Simulation summary

Co2SiGe2 in P-3m1 / PBEsol (remark: without LO-TO splitting) / highest-frequency Γ mode without LO–TO splitting: 334 cm⁻¹